DFT results

## monoclinic WO3 in P21/c, Pb substituting for W (site 2 of 2), 1 in 8
rVV10 results
remark: doubtful: the moment doesn't fit the electron count, so bands are partly filled on this k-mesh
net magnetic moment of the simulation cell (spin only): 1.581 Bohr magnetons
highest spin moment of any atom: 0.135 Bohr magnetons

## (11$\bar{2}$0)-oriented SrAuAs surface in P$\bar{6}$m2, 4.4 Å film
MS-B86bl results
remark: doubtful: it includes the strain energy of another functional's geometry
surface formation energy: 0.7 J m⁻²

## SrMg$_2$Sn$_4$ in P$\bar{1}$
mTASK results
mean density of states in a window of roughly ±0.4 eV centred on E$_F$: 0.302 states/eV per atom

## Ni$_7$B$_3$ in P6$_3$mc, V$_\text{B}$ (q = 0), 40-atom cell
r2SCAN+rVV10 results
mean density of states in a window of roughly ±0.4 eV centred on E$_F$: 0.671 states/eV per atom